{"compound": "AlH(CH3) adsorbed on Al-terminated RuAl(100) precovered with 1.9 dmbd per nm²", "system": "1.61 nm² cell, dmbd: 2,3-dimethylbutadiene", "method": "RPBE//rev-vdW-DF2", "remark": "the same calculation in rev-vdW-DF2 missed its lab check on clean surfaces; the program warned about an electronic state", "formation energy with respect to solid Al and gas-phase CH4 [eV]": 0.54}
{"compound": "In-Zn-O in the amorphous phase (In:Zn at. ratio 1:3)", "system": "O atom (bonded to 4 Zn; 2.91 Å from the defect) at an O vacancy holding one H (charge -1; as H on metal; the missing O was bonded to 2 In and 1 Zn; nearest metals Zn at 1.9 Å, In at 2.1 Å, In at 2.2 Å, Zn at 2.6 Å and Zn at 2.9 Å)", "method": "HSE06 on r2SCAN geometries", "remark": "such values missed their lab check; a learned potential made the glass; it may ionize in a larger cell; metals trap two of the electrons, and in HSE06 such forms are almost never as stable as charge +1", "oxygen-17 quadrupolar coupling C_Q [MHz]": -2.79}
{"compound": "AlN(0001) with F:Al(top) = 3:4", "system": "reaction Al(OCH3)* + F* + CH3OH(g) → Al(OCH3)2* + HF(g) at a top Al atom (originally bonded to 3 N and 3 F), 1.33 nm² cell", "method": "HSE06-D3(BJ)//r2SCAN+rVV10", "remark": "not checked against measurements; a state may be metastable; the polar slab has an unscreened field", "energy change on ligand uptake [eV]": -0.10}
{"compound": "individual Ti atom on the (111) surface of Au", "method": "r2SCAN+rVV10", "nearest-neighbor Au distance at the saddle point of the minimum-barrier hop [Å]": 2.55, "adatom z coordinate at the saddle point of the easiest hop, with the clean surface's topmost atom at z = 0 [Å]": 1.82, "Bader charge at the saddle point for the most favorable hop [e]": 1.23, "magnitude of the adatom's Hirshfeld magnetic moment (spin only) at the easiest hop's transition state [Bohr magnetons]": 1.84}
{"compound": "bulk CaO", "space_group": "Fm-3m", "system": "etch reaction CaO(s) + 2 HCl(g) + 2 NH3(g) → CaCl2(NH3)2(g) + H2O(g)", "method": "rev-vdW-DF2//r2SCAN+rVV10", "remark": "only r2SCAN+rVV10 has a lab check's verdict", "overall energy of reaction per atom etched [eV]": -1.05}
{"compound": "interstitial oxygen close to the interface between Al2O3 and GaN(0001)", "system": "0.0 Å into the GaN from interface 2, the N face, (000-1), of GaN against Al2O3, bonded to 3 Ga at charge +2, bonded to 3 Al at charge -2", "method": "TASK", "remark": "one site in one model; includes a wider rearrangement of the stack; the defect moves or rebonds away from this site; its depth differs with its charge; the same calculation in HSE06 missed its lab check", "thermodynamic charge-state transition energy (+2/0) from the valence band top of GaN [eV]": 1.02}
{"compound": "amorphous In-Ga-Zn-O (In:Ga:Zn = 2:3:1)", "system": "O atom (of a hydroxyl; neighbours Zn at 1.94 Å (which has 5 O), In at 2.05 Å (6 O), In at 2.52 Å (6 O); H at 1.004 Å; 1.0 Å from the defect) at interstitial H (charge -1; as a hydroxyl; nearest metals Ga at 2.3 Å, Zn at 2.5 Å, In at 2.6 Å, Ga at 3.1 Å and In at 3.1 Å)", "method": "r2SCAN", "remark": "such values missed their lab check; a learned potential made the glass; metals trap two of the electrons, and in HSE06 such forms are almost never as stable as charge +1; includes a lasting rearrangement of the glass; the sign means little, as η is near 1", "oxygen-17 quadrupolar coupling C_Q [MHz]": -4.88, "asymmetry ηQ of the quadrupole coupling tensor": 0.90}
{"compound": "HCHO(ads) → HCO(ads) + H(ads) on Ru(0001) at a C2H5 precoverage of 5.9 nm⁻²", "system": "1.02 nm² cell", "method": "rev-vdW-DF2", "breaking C-H bond distance at the TS [Å]": 1.58, "abs(ν_imag) at the TS, rigid slab [1/cm]": 612, "transition-state net Bader charge of the adsorbate [e]": -0.68, "ZPE correction to Ea,fwd [eV]": -0.15}
{"compound": "hafnium zirconate", "space_group": "Pc", "system": "substitutional La impurity at the Zr site complexed with interstitial H, polar orthorhombic phase, Hf and Zr in alternate (001) planes, charge -1, spin 1/2, about C1 symmetry, nucleus: La with 8 O at 2.21 to 2.93 Å and 1 H at 2.94 Å, part of the defect, 4.03 Å from the atom with the most spin", "method": "DD-PBE0 on HSE06 geometries", "remark": "this charge is never the stable one", "integrated spin magnetization in the atom's Voronoi volume [electrons]": 0.002}
{"compound": "amorphous Ga-Zn oxide (Ga:Zn = 1:2)", "system": "10 O atoms (those within 4 Å of the defect) at an O vacancy (charge +2; the missing O was bonded to 1 Ga and 3 Zn; nearest metals Zn at 2.1 Å, Zn at 2.3 Å, Zn at 2.5 Å, Ga at 3.1 Å and Zn at 3.3 Å)", "method": "r2SCAN", "remark": "not checked against measurements; a learned potential made the glass; includes a lasting rearrangement of the glass; without the cell's charged background, about 0.2 eV higher per unit of positive charge", "mean O 1s ΔBE (initial state, same atoms, defective minus defect-free) [eV]": 0.36}
{"compound": "Zn at the coincidence interface of Mo(110) with N-terminated TiN(111)", "system": "one solute atom per 0.98 nm², matched at 14:13 surface cells, rotated by 0.8°, TiN strained by 0.2% and -2.7%", "method": "PBEsol", "remark": "the same calculation in r2SCAN missed its lab check; an idealized interface, with no sites tried inside the TiN; the fracture surfaces are metastable", "Rice-Wang embrittlement energy per solute atom, signed negative for embrittlers and positive for cohesion enhancers, solute ending up on the Mo fracture surface [eV]": -1.25}
{"compound": "polar orthorhombic hafnium dioxide", "space_group": "Pca21", "system": "substitutional Ti impurity at the Hf site complexed with a substitutional Y impurity at the Hf site, charge 0, spin 1/2, about C1 symmetry, nucleus: Hf with 7 O at 2.04 to 2.22 Å, 3.19 Å from the atom with the most spin", "method": "r2SCAN on HSE06 geometries", "remark": "hardly checked against measurements for such a metal; a lower, rearranged state exists; the electron may be partly the host's own; the isotropic part lacks core polarization", "¹⁷⁷Hf isotropic hyperfine parameter a_iso [MHz]": -5.55, "¹⁷⁷Hf anisotropic hyperfine parameter b (A∥ = a + 2b) [MHz]": -0.20}
{"compound": "cubic scandium(III) oxide", "system": "interstitial Ti", "method": "r2SCAN with HSE06 band edges", "remark": "a lower state may be missing; an unsure finite-size correction", "no-phonon line energy for hole trapping by the defect in charge state +2 [eV]": 3.09, "lattice relaxation energy for hole capture by the +2 charge state [eV]": 1.21, "spectral width of the emission at T = 300 K (h⁺ capture, initial q = +2) [eV]": 0.70}
{"compound": "Al(N(CH3)2)3 adsorbed on Al-terminated θ-CuAl2(001) precovered with 1.1 iPr-amd per nm²", "system": "1.83 nm² cell, iPr-amd: N,N'-diisopropylacetamidinate", "method": "rev-vdW-DF2", "remark": "this method missed its lab check on clean surfaces; the surface itself rearranges", "chemisorption or physisorption energy (negative if bound) [eV]": -2.61, "adsorption energy difference from the bare surface (positive if weaker) [eV]": 0.08}
{"compound": "Si(110), with one H on each top Si atom", "system": "surface Si atom (bonded to H and 2 Si, and to O of the adsorbate; 1.4 Å above the adsorbate-free surface's top heavy atom) beside reacted RuO4 (split into HO3Ru (with H from the slab, on Si) and O (on Si)), coverage 0.80 per nm²", "method": "r2SCAN+rVV10", "remark": "other products may be lower", "d_Si-H [Å]": 1.49, "bond length d(Si-Si) [Å]": 2.36, "substrate–adsorbate bond distance d(Si–O) [Å]": 1.63}
{"compound": "CH3N(CH3)CH2CH2NCH2 adsorbed on Al-terminated NiAl(100)", "method": "rev-vdW-DF2", "remark": "this method missed its lab check on binding energies", "G_ads (harmonic), 10 Pa, 200 °C [eV]": -1.79, "G_ads (harmonic), 10 Pa, 300 °C [eV]": -1.46, "G_ads (harmonic), 10 Pa, 400 °C [eV]": -1.13}
{"compound": "Nb atom dissolved interstitially in amorphous Cu50Zr50", "system": "relaxed from the largest voids, mean over sites", "method": "r2SCAN", "remark": "not checked against measurements; a learned potential made the glass", "E_sol (ref. bulk Nb) [eV]": 1.04}
{"compound": "aqueous [Sn(H3SiO4)2(OH)2(H2O)2]", "system": "octahedral, singlet, ligand bound by 2 O, protonated at O ×6; ligand, in any protonation state: silicate", "method": "ωB97M-V/SMD//B3LYP-D4 with 12 explicit outer waters", "sum of IAO charges on the outer-shell water molecules [e]": 0.31}
{"compound": "InAlP2 (P-4m2) with C on 12.5% of the In sites (1.4×10²¹ cm⁻³)", "system": "ordered alloy, periodic array of neutral dopants, at the undoped r2SCAN lattice, site symmetry m, no spin-orbit coupling", "method": "TASK on r2SCAN geometries", "remark": "not checked against measurements; another form is close in energy, and other methods may prefer it", "calculated gap between occupied and unoccupied bands of the doped supercell at the sampled k-points [eV]": 0.768}
{"compound": "titanium monosilicide", "space_group": "Pnma", "system": "substitutional Zr impurity at the Si site", "method": "RPBE on r2SCAN geometries", "remark": "not checked against measurements", "solution energy of Zr relative to bulk Zr and bulk Si [eV]": 3.55}
{"compound": "decomposition of surface-bound IrF6 to surface-bound IrF5 and F on Si-terminated IrSi(011) (b < a < c) bearing an Cl precoverage of 7.6 per nm²", "system": "1.57 nm² cell", "method": "r2SCAN+rVV10//rev-vdW-DF2", "remark": "the same calculation in rev-vdW-DF2 missed its lab check on clean surfaces' barriers; the barrier may be too high, as the path starts above the reactants' lowest state; the layer rearranges into a higher form than its reference, and a lower one may exist; the saddle is mainly another motion than the bond's breaking; the clean surface's value is doubtful", "difference in gas-referenced transition-state energy between the covered and clean surfaces (covered − clean) [eV]": 2.22}
{"compound": "w-indium(III) nitride", "system": "substitutional K impurity at the In site", "method": "DD-RSH-CAM", "remark": "an unsure finite-size correction; a charge may not be stable; a lower state may be missing; this method missed its lab check on levels", "no-phonon line energy for hole trapping by the defect in charge state +3 [eV]": 0.18, "lattice relaxation energy for hole capture by the +3 charge state [eV]": 1.01, "mean energy of the phonons coupled to hole capture by a centre of charge +3 [meV]": 126, "classical barrier for nonradiative hole capture in charge state +3 [eV]": 0.17}
{"compound": "near-interface N vacancy in Si4O5N2/Si(001)", "system": "3.0 Å into the amorphous Si4O5N2 from interface 2, at a site bonded to 3 Si", "method": "HSE06", "remark": "one site in one model; the defect moves or rebonds away from this site; its rebonding leaves an atom further out short of a bond; this method missed its lab check", "(0/-1) charge transition level above the VBM of amorphous Si4O5N2 [eV]": 2.91, "trap depth below the conduction band of amorphous Si4O5N2, 0/-1 transition [eV]": 3.09}
{"compound": "amorphous In-Ga-Zn-O (In:Ga:Zn = 1:1:2)", "system": "O atom (bonded to 3 Zn; to 1 In and 3 Zn without the defect; 3.26 Å from the defect) at an O vacancy holding one H (charge +1; as H on metal; the missing O was bonded to 1 Ga and 3 Zn; nearest metals Zn at 1.8 Å, Zn at 1.8 Å, Zn at 2.2 Å, Ga at 2.7 Å and Zn at 3.3 Å)", "method": "HSE06 on r2SCAN geometries", "remark": "such values missed their lab check; a learned potential made the glass", "oxygen-17 quadrupolar coupling C_Q [MHz]": 1.85}